Within HSE, GdRhSi (Pnma) is found to have a N(E) within ~0.4 eV of E$_F$ of 0.354 states/eV per atom, a spin polarisation in the vicinity of the Fermi level of 6.11 % and a largest atomic spin magnetic moment of 7.142 Bohr magnetons.

Mg substituting for Al in Ta3AlC2 (P63/mmc) (25% Mg) was studied in HISS, where its N(E) within ~0.4 eV of E$_F$ equals 0.217 states/eV per atom.

Fe$_2$AgS$_3$ (Cmce) was studied in HSE, where its N(E) within ~0.4 eV of E$_F$ equals 0.210 states/eV per atom.

Fe$_4$PtPd (P2/m) was studied in GGA-PBEsol (remark: doubtful), where its N(E) within ~0.4 eV of E$_F$ equals 0.974 states/eV per atom.

Within GGA-PBEsol, BaNiSiGe (Pm) is found to have a N(E) within ~0.4 eV of E$_F$ of 0.609 states/eV per atom and an enthalpy of mixing ΔH$_{mix}$ from the Cmcm end members BaNiGe$_2$ and BaNiSi$_2$ of 5.200 meV per atom.

Within r²SCAN, the neutral Cd vacancy ($\mathrm{V_{Cd}}$) (site 1 of 2) in Cd$_4$SnSe$_5$ (C2/m) (30 atoms per supercell) is found to have a N(E) within ~0.4 eV of E$_F$ of 0.181 states/eV per atom.

Within GGA-PBEsol, a neutral La vacancy in CaLa2Bi9 (P4/mmm) (24-atom cell) is found to have a N(E) within ~0.4 eV of E$_F$ of 0.592 states/eV per atom.

Hf replacing Ti ($\mathrm{Hf_{Ti}}$) (15-fold site) in Ti$_5$Sn$_3$ (P6$_3$/mcm) (1 out of 20) was studied in vdW-DF3-opt1, where its N(E) within ~0.4 eV of E$_F$ equals 0.946 states/eV per atom.